First-principles data

With r²SCANh, we obtain for BaNb$_{2}$O$_{6}$ (Pbam, No. 55) an energy of formation of -3.14 eV/atom.
Calculations on the (101) surface of Sn5Se7 (C2/m) with DFT-r2SCAN yield a surface energy of 0.19 J/m2.
With DFT (LDA), we obtain for ordered ScIn$_{0.75}$Al$_{0.25}$ (P4/mmm, No. 123) a density of 5.69 g/cm³, an energy above competing phases of 6 meV/atom and a states at Fermi level of 0.90 per eV per atom.
With r²SCAN+rVV10, we obtain for BaCuSn$_{2}$ (Cmcm, No. 63) a bulk modulus of 54 GPa.